low-density amorphous structure of InGaZnO4 at 4.75 grams per cubic centimetre, In atom (with a share of the trapped electrons; neighbours O at 2.15, 2.25, 2.50 and 2.52 Å; nearest metal Zn at 2.70 Å; 2.47 Å from the defect) at an O vacancy holding one H (charge -1; as H on metal; the missing O was bonded to 1 In, 1 Ga and 1 Zn; nearest metals Zn at 1.6 Å, Ga at 2.0 Å, In at 2.5 Å, Ga at 3.2 Å and Zn at 3.7 Å) by HSE06 ΔSCF on r2SCAN geometries (remark: not checked against measurements; a learned potential made the glass; metals trap two of the electrons, and in HSE06 such forms are almost never as stable as charge +1; without the cell's charged background, about 0.2 eV higher per unit of positive charge) → EB(In 3d) − ⟨EB(In 3d, defect-free film)⟩ -0.56 eV